First-principles data

HSE06 predicts that MgTeO4 [P21/c, No. 14] has a net spin moment of 0.00 μB per atom. r2SCAN predicts that intermetallic SrMgAg [Pnma, No. 62] has a calculated density of 4.37 g cm⁻³, a formation energy ΔE_cp relative to the most competing phases of -4 meV atom⁻¹, a cohesive energy of 2.36 eV/atom and an electronic DOS g(E_F) of 0.57 per eV per atom.